Calculated properties

At the PBEsol on r²SCAN+rVV10 geometries level, Sr in place of Hf paired with a vacancy of O at the 180° domain wall on (010) in polar orthorhombic (Pca21) HfO2 (with the tetragonal pattern reversed and the polar layers in register, which is locally Pbca, charge 0, defect at (0, 0, 0) and (0.25, -0.25, -0.25) of the non-polar parent's cell, 3-fold O site, one defect per 53 Å² of wall, wall moving with oxygen crossing the cation plane) (remark: not checked against measurements; the defect partly reverses its neighbours; the defect changes its form as the wall passes; a layer can be half reversed, so the wall's places are only nominal; the defect's form is only metastable; a lower path may be missing; a lower form on the path isn't counted; a well on the path isn't counted) shows an activation energy of the single wall step that crosses the defect, taken in the easier direction of 0.876 eV and a domain-wall step barrier through the defect, harder direction of 1.311 eV.
At the LDA on r²SCAN+rVV10 geometries level, Ta_Zr at the 180° domain wall on (010) in polar orthorhombic ZrO2 (space group Pca2_1) (tetragonal order reversed and polar layers in registry across the DW (local Pbca structure), defect charge +1, site (0, 0, 0) of the nonpolar reference cell, 1 defect/54 Å² of DW, DW propagation by O displacement across the cation plane) (remark: not checked against measurements; uncorrected for its images' field, which can attract the wall) shows an activation energy of the single wall step that crosses the defect, taken in the easier direction of 0.831 eV, a domain-wall step barrier through the defect, harder direction of 0.853 eV, an overall energy barrier for the domain wall to pass the defect, easier direction of 0.862 eV and an overall energy barrier for the domain wall to pass the defect, harder direction of 0.863 eV.
According to PBEsol on r²SCAN+rVV10 geometries, La_Hf at the 180° domain wall on (010) in polar orthorhombic HfO2 (space group Pca2_1) (with the tetragonal pattern reversed and the polar layers in register, which is locally Pbca, charge -1, defect at (0, 0, 0) of the non-polar parent's cell, one defect per 53 Å² of wall, wall moving with oxygen staying in its cation tetrahedron) (remark: not checked against measurements; uncorrected for its images' field, which can attract the wall) has an activation energy of the single wall step that crosses the defect, taken in the easier direction of 1.750 eV, a domain-wall step barrier through the defect, harder direction of 1.837 eV, an overall energy barrier for the domain wall to pass the defect, easier direction of 2.124 eV and an overall energy barrier for the domain wall to pass the defect, harder direction of 2.190 eV.
According to PBEsol on r²SCAN+rVV10 geometries, Y in place of Al at the 180° domain wall on (10-10) in wurtzite AlN (the zigzag inversion boundary IDB*, charge 0, one defect per 93 Å² of wall, wall moving held flat) (remark: not checked against measurements) has an activation energy of the single wall step that crosses the defect, taken in the easier direction of 2.966 eV, a domain-wall step barrier through the defect, harder direction of 3.110 eV, an overall energy barrier for the domain wall to pass the defect, easier direction of 3.033 eV, an overall energy barrier for the domain wall to pass the defect, harder direction of 3.110 eV and a pristine-wall migration barrier for the same area of wall of 2.868 eV.
According to LDA on r²SCAN+rVV10 geometries, N_O at the 180° domain wall on (010) in polar orthorhombic ZrO2 (space group Pca2_1) (locally Pbca boundary, tetragonal motif reversed, polar layers not offset, defect with charge -1 at (0.25, 0.75, 0.25) in the paraelectric parent cell, O site in 3-fold coordination, 54 Å² of boundary per defect, boundary motion via O ions crossing the metal-atom plane) (remark: not checked against measurements; uncorrected for its images' field, which can attract the wall) has an activation energy of the single wall step that crosses the defect, taken in the easier direction of 0.646 eV, a domain-wall step barrier through the defect, harder direction of 0.684 eV, an overall energy barrier for the domain wall to pass the defect, easier direction of 0.733 eV and an overall energy barrier for the domain wall to pass the defect, harder direction of 0.747 eV.
At the HSE06 on r²SCAN+rVV10 geometries level, P_N at the 180° domain wall parallel to (10-10) in hexagonal wurtzite GaN (inversion boundary IDB* with zigzag structure, defect with q = 0, periodic wall area 99 Å² per defect, wall moved without bending) (remark: not checked against measurements) shows an activation energy of the single wall step that crosses the defect, taken in the easier direction of 3.537 eV, a domain-wall step barrier through the defect, harder direction of 3.623 eV, an overall energy barrier for the domain wall to pass the defect, easier direction of 3.737 eV, an overall energy barrier for the domain wall to pass the defect, harder direction of 3.755 eV and a pristine-wall migration barrier for the same area of wall of 3.425 eV.
According to PBEsol on r²SCAN+rVV10 geometries, Zr_Hf at the 180° domain wall on (010) in polar orthorhombic Hf0.5Zr0.5O2 (space group Pca2_1) (with the tetragonal pattern kept and the polar layers in register, cations ordered in planes that alternate along c, at -2% biaxial strain across the polar axis, charge 0, defect at (0, 0, 0) of the non-polar parent's cell, one defect per 53 Å² of wall, wall moving with oxygen staying in its cation tetrahedron) (remark: not checked against measurements; corrected for a drift in the clean cell's energy) has an activation energy of the single wall step that crosses the defect, taken in the easier direction of 0.129 eV, a domain-wall step barrier through the defect, harder direction of 0.174 eV, an overall energy barrier for the domain wall to pass the defect, easier direction of 0.196 eV and an overall energy barrier for the domain wall to pass the defect, harder direction of 0.204 eV.
According to LDA on r²SCAN+rVV10 geometries, Ga_Zr at the 180° domain wall on (010) in polar orthorhombic ZrO2 (space group Pca2_1) (tetragonal order reversed and polar layers in registry across the DW (local Pbca structure), defect charge -1, site (0, 0, 0) of the nonpolar reference cell, 1 defect/54 Å² of DW, DW propagation by O displacement across the cation plane) (remark: not checked against measurements; uncorrected for its images' field, which can attract the wall) has an activation energy of the single wall step that crosses the defect, taken in the easier direction of 0.619 eV, a domain-wall step barrier through the defect, harder direction of 0.746 eV, an overall energy barrier for the domain wall to pass the defect, easier direction of 0.819 eV and an overall energy barrier for the domain wall to pass the defect, harder direction of 0.820 eV.
At the LDA on r²SCAN+rVV10 geometries level, H⁺ bonded to O at the 180° (10-10) domain wall in wurtzite ZnO (inversion boundary IDB* with zigzag structure, defect with q = +1, periodic wall area 101 Å² per defect, wall moved without bending) (remark: not checked against measurements; the defect partly reverses its neighbours; uncorrected for its images' field, which can attract the wall) shows an activation energy of the single wall step that crosses the defect, taken in the easier direction of 0.899 eV, a domain-wall step barrier through the defect, harder direction of 1.358 eV, an overall energy barrier for the domain wall to pass the defect, easier direction of 1.999 eV and an overall energy barrier for the domain wall to pass the defect, harder direction of 2.005 eV.
At the r²SCAN+rVV10 level, Al_Hf at the 180° domain wall on (010) in polar orthorhombic HfO2 (space group Pca2_1) (tetragonal order reversed and polar layers in registry across the DW (local Pbca structure), defect charge -1, site (0, 0, 0) of the nonpolar reference cell, 1 defect/53 Å² of DW, DW propagation by O displacement across the cation plane) (remark: not checked against measurements; uncorrected for its images' field, which can attract the wall) shows an activation energy of the single wall step that crosses the defect, taken in the easier direction of 0.683 eV, a domain-wall step barrier through the defect, harder direction of 0.919 eV, an overall energy barrier for the domain wall to pass the defect, easier direction of 1.072 eV and an overall energy barrier for the domain wall to pass the defect, harder direction of 1.076 eV.
At the r²SCAN on r²SCAN+rVV10 geometries level, Te_Hf at the 180° domain wall on (010) in polar orthorhombic Hf0.5Zr0.5O2 (space group Pca2_1) (sign change of the tetragonal order parameter at a locally Pbca wall, polar sheets in register, layer-by-layer cation order along c, charge 0 defect at (x, y, z) = (0, 0, 0) of the nonpolar parent cell, one every 53 Å² of wall, O crosses the metal plane during wall migration) (remark: not checked against measurements) shows an activation energy of the single wall step that crosses the defect, taken in the easier direction of 0.793 eV, a domain-wall step barrier through the defect, harder direction of 0.953 eV, an overall energy barrier for the domain wall to pass the defect, easier direction of 0.932 eV, an overall energy barrier for the domain wall to pass the defect, harder direction of 0.966 eV and a pristine-wall migration barrier for the same area of wall of 0.774 eV.
At the r²SCAN+rVV10 level, Nd substituting for Al at the 180° domain wall on (101̄0) in wurtzite AlN (IDB* zigzag inversion boundary, net charge 0 on the defect, defect density on the wall 1 per 93 Å², wall moving as a whole flat front) (remark: not checked against measurements) shows an activation energy of the single wall step that crosses the defect, taken in the easier direction of 3.408 eV, a domain-wall step barrier through the defect, harder direction of 3.469 eV, an overall energy barrier for the domain wall to pass the defect, easier direction of 3.531 eV, an overall energy barrier for the domain wall to pass the defect, harder direction of 3.575 eV and a pristine-wall migration barrier for the same area of wall of 3.109 eV.
At the HSE06 on r²SCAN+rVV10 geometries level, tetragonal Fe-doped BaTiO3 with the Fe_Ti–V_O pair sitting at its 180° (100) domain wall (ab plane clamped to a SrTiO3 substrate, net defect charge +1, positions (0.5, 0.5, 0.5) and (0.5, 0.5, 0) in the non-polar parent unit cell, 65 Å² of wall per defect pair, wall kept flat as it moves) (remark: not checked against measurements; the defect partly reverses its neighbours; uncorrected for its images' field, which can attract the wall; may not be converged with the cell's length) shows an activation energy of the single wall step that crosses the defect, taken in the easier direction of 0.193 eV, a domain-wall step barrier through the defect, harder direction of 0.194 eV, an overall energy barrier for the domain wall to pass the defect, easier direction of 0.437 eV and an overall energy barrier for the domain wall to pass the defect, harder direction of 0.471 eV.
At the r²SCAN+rVV10 level, Sr_Zn at the 180° domain wall parallel to (21-30) in hexagonal wurtzite ZnO (IDB* inversion domain boundary, kinks every 2½ unit cells, wall step by motion of these kinks, defect charge 0, 1 defect per 89 Å² of wall) (remark: not checked against measurements) shows an activation energy of the single wall step that crosses the defect, taken in the easier direction of 0.378 eV, a domain-wall step barrier through the defect, harder direction of 0.391 eV, an overall energy barrier for the domain wall to pass the defect, easier direction of 0.692 eV, an overall energy barrier for the domain wall to pass the defect, harder direction of 0.710 eV and a pristine-wall migration barrier for the same area of wall of 0.491 eV.
At the r²SCAN+rVV10 level, paired La_Zr and V_O at the 180° DW on (010) in o-ZrO2 (Pca2_1) (for a complex in the +1 charge state at (0, 0, 0) and (-0.25, -0.25, -0.25) of the nonpolar parent cell, one per 54 Å² of wall, 3-fold oxygen site, tetragonal distortion inverted, polar layers in registry, Pbca-like wall advancing as O moves through the cation plane) (remark: not checked against measurements; the defect changes its form as the wall passes; a layer can be half reversed, so the wall's places are only nominal; uncorrected for its images' field, which can attract the wall) shows an activation energy of the single wall step that crosses the defect, taken in the easier direction of 0.632 eV, a domain-wall step barrier through the defect, harder direction of 1.832 eV, an overall energy barrier for the domain wall to pass the defect, easier direction of 0.765 eV and an overall energy barrier for the domain wall to pass the defect, harder direction of 1.946 eV.
At the r²SCAN on r²SCAN+rVV10 geometries level, Sn_Al at the 180° domain wall parallel to (10-10) in hexagonal wurtzite AlN (inversion boundary IDB* with zigzag structure, defect with q = +1, periodic wall area 93 Å² per defect, wall moved without bending) (remark: not checked against measurements; uncorrected for its images' field, which can attract the wall) shows an activation energy of the single wall step that crosses the defect, taken in the easier direction of 3.005 eV, a domain-wall step barrier through the defect, harder direction of 3.086 eV, an overall energy barrier for the domain wall to pass the defect, easier direction of 3.219 eV and an overall energy barrier for the domain wall to pass the defect, harder direction of 3.234 eV.